Calculated properties

[PET-MAD-S 1.6+D3(BJ) (machine-learned potential)] GaBr2I (P-1), at 6 GPa (remark: without LO-TO splitting): ω_max(Γ) = 329 cm-1
[r2SCAN] Sr2Co2GaGe (P4mm) (remark: doubtful: it relaxed to a cell whose proportions differ from the given one's by over 8%): average volume per atom = 24.1 Å3/atom